Calculated properties

Crystal, Symmetry, Method, Average distance from Sr to its 16 nearest neighbors [Å], Average distance from Y to its 16 nearest neighbors [Å]
Sr3YAu4Al4, Pm, r2SCAN meta-GGA, 3.470, 3.407